Computed values

Crystal, Space group, System, Method, Remark, Energy of substitution [eV]
CuPt-ordered InGaSb2, -, "Pb incorporated on the In sublattice, site fraction 1/7", PET-OMAD-S (machine-learned potential), -, 0.70
PdCd3, Pm-3m, "Co incorporated on the Pd sublattice, site fraction 1/8", DFT-PBEsol, -, 1.85
Ta4N5, I4/m, "S substituting for N (5-fold site), 1 in 20", MACE-MPA-0 (machine-learned potential), -, 1.49
Au3AsS3, R3c, "Zn incorporated on the As sublattice, site fraction 1/4", PET-OMat-S (machine-learned potential), -, -0.18
Heusler MnFe2Al, Fm-3m, "Mo incorporated on the Fe sublattice, site fraction 1/16", AM05, not the ground state; doubtful: it includes the strain energy of another functional's geometry, 1.35
rocksalt ScN, -, "O incorporated on the N sublattice, site fraction 1/16", DFT-PBEsol, -, -3.19
Cu2ZnSnSe4, I-42m, "Bi incorporated on the Sn sublattice, site fraction 1/4", vdW-DF-cx, doubtful: it includes the strain energy of another functional's geometry, 0.88
WMo3Se2Te6, P-6m2, "P incorporated on the Se sublattice, site fraction 1/6", vdW-DF-cx, doubtful: it includes the strain energy of another functional's geometry, 0.91
antifluorite Mg2Ge, -, "P incorporated on the Ge sublattice, site fraction 1/8", TPSS, -, -0.51
Al4Se3S, P3m1, "Ge incorporated on the Al sublattice (site 3 of 4), site fraction 1/16", SCAN, doubtful: it includes the strain energy of another functional's geometry, 2.12
Pt2TiAl6, C2/m, "Pb incorporated on the Al sublattice (4-fold site), site fraction 1/24", DFT-PBEsol, doubtful: it includes the strain energy of another functional's geometry, 2.01
Ru4GeSi3, R3, "Sb incorporated on the Si sublattice, site fraction 1/12", r²SCAN+SOC, doubtful: it includes the strain energy of another functional's geometry, 2.14
GaN, -, "Al incorporated on the Ga sublattice, site fraction 1/24", r²SCAN+rVV10, -, -1.91
MgGeN2, R-3m, "O incorporated on the N sublattice, site fraction 1/14", SevenNet-l3i5 (machine-learned potential), -, -2.46
CoNi3Si8, P4/mmm, "Fe substituting for Ni (site 2 of 2), 1 in 12", SevenNet-l3i5 (machine-learned potential), -, -0.63
TiSn2Se6, P-3m1, "Sb incorporated on the Sn sublattice, site fraction 1/8", PBE+D3(BJ), -, 0.71